r2SCAN meta-GGA gives amorphous Ta2N (without spin) (remark: a learned potential made the glass) a mean Bader charge of N of -1.76 e and a mean Bader charge of Ta of 0.88 e. r2SCAN meta-GGA gives a-Ta50Si20N30 (ISPIN = 1) (remark: a learned potential made the glass) a mean Bader charge of N of -1.72 e, a mean Bader charge of Si of -0.85 e and a mean Bader charge of Ta of 1.37 e.